Simulation summary

Within transition-state theory on optB88-vdW//r2SCAN+rVV10 (no better than guessing on published processes), the initial uptake of MoO2Br2 with no inhibitor on native-oxide-model Ru(0001) (disordered RuO<sub>2</sub> layer, 3.8 OH per nm²) paired against amorphous SiO<sub>2</sub> with an OH coverage of 4.1 nm⁻² (precursor at 10 Pa) (remark: r2SCAN+rVV10 missed its lab check on sticking probabilities; first steps on ideal surfaces, not a film's selectivity; one patch of a glass that a learned potential made; the limits are for a further step that takes 1 s or no time; the slab has a lower form; this approach missed its lab check on selectivity) is found to have a lower limit of log10 of the uptake rate on oxidised Ru over that on SiO2 (250 °C) of 2.3, a lower limit of log10 of the uptake rate on oxidised Ru over that on SiO2 (400 °C) of 2.9, a lower limit of log10 of the uptake rate on oxidised Ru over that on SiO2 (550 °C) of 3.1, a upper limit of log10 of the uptake rate on oxidised Ru over that on SiO2 (250 °C) of 5.1, a upper limit of log10 of the uptake rate on oxidised Ru over that on SiO2 (400 °C) of 5.1 and a upper limit of log10 of the uptake rate on oxidised Ru over that on SiO2 (550 °C) of 5.0.